| compound | system | method | remark | theoretical smallest direct gap [eV] |
|---|---|---|---|---|
| 3R-ScAgO2 | (11-20) surface plane, thickness t = 8.0 Å | HSE | - | 3.670 |
| pyrite-type PbO2 | (110) surface plane, thickness t = 5.7 Å | LDA | doubtful: the gap is so narrow that the bands may be crossed or inverted | 0.161 |